LiCd2InTe4 in I-42m was studied in DFT-HSE06, where its total magnetic moment per atom equals 0.00 μB/atom.
W26S53 in Cm, monoclinic was studied in r2SCAN+D4, where its total magnetic moment per atom equals 0.00 μB/atom.
Within DFT-r2SCAN, VRe2Mn in Fm-3m, cubic is found to have a total magnetic moment per atom of 0.56 μB/atom.
Within r2SCAN+rVV10, ScZrS2 in R-3m, rhombohedral is found to have a total magnetic moment per atom of 0.00 μB/atom.
LiLuO2 in Pnma was studied in DFT-r2SCAN, where its total magnetic moment per atom equals 0.00 μB/atom.
NiMo2O7 in Pbcn, orthorhombic was studied in r2SCAN+U+rVV10 (remark: the magnetic order is undecided), where its total magnetic moment per atom equals 0.20 μB/atom.
PtTiF7 in P-1, triclinic was studied in r2SCAN+rVV10, where its total magnetic moment per atom equals 0.00 μB/atom.
Within DFT-r2SCAN, Rh3Be2As in P-3m1 is found to have a total magnetic moment per atom of 0.00 μB/atom.
Within DFT-r2SCAN, WB6 in Pmmm is found to have a total magnetic moment per atom of 0.00 μB/atom.
Within DFT-r2SCAN, SrMoC in Cmm2, orthorhombic (remark: the magnetic order is undecided) is found to have a total magnetic moment per atom of 0.00 μB/atom.
Within r2SCAN+rVV10, GeTeSe in C2/c is found to have a total magnetic moment per atom of 0.00 μB/atom.
Within DFT-r2SCAN, FePd6Au in P4/mmm is found to have a total magnetic moment per atom of 0.64 μB/atom.
Within DFT-r2SCAN, MgB7 in Imma, orthorhombic is found to have a total magnetic moment per atom of 0.00 μB/atom.
In2AlAsP2 in P21, monoclinic was studied in r2SCAN+rVV10, where its total magnetic moment per atom equals 0.00 μB/atom.
Within r2SCAN+rVV10, MgZrSnO4 in P-1, triclinic is found to have a total magnetic moment per atom of 0.00 μB/atom.
Within r2SCAN+U, BaTi2O4 in Pmma, orthorhombic is found to have a total magnetic moment per atom of 0.00 μB/atom.
Within r2SCAN+U, CaMn2F6 in Immm, orthorhombic is found to have a total magnetic moment per atom of 0.00 μB/atom.
BiAuHfTe4 in Pmn21 was studied in r2SCAN+rVV10, where its total magnetic moment per atom equals 0.00 μB/atom.
Within r2SCAN+rVV10, CuTiTeO5 in P212121, orthorhombic is found to have a total magnetic moment per atom of 0.00 μB/atom.
Within DFT-r2SCAN, Co21Ga2B6 in Fm-3m, cubic is found to have a total magnetic moment per atom of 0.90 μB/atom.
Within r2SCAN+rVV10, Y2TiO3(O2)2 in Cmc21, orthorhombic is found to have a total magnetic moment per atom of 0.00 μB/atom.
Co2Ni4Si3 in Amm2, orthorhombic was studied in DFT-r2SCAN, where its total magnetic moment per atom equals 0.00 μB/atom.
B2S3 in C2, monoclinic was studied in DFT-r2SCAN, where its total magnetic moment per atom equals 0.00 μB/atom.
ScNbO3 in Cmc21, orthorhombic was studied in DFT-r2SCAN, where its total magnetic moment per atom equals 0.00 μB/atom.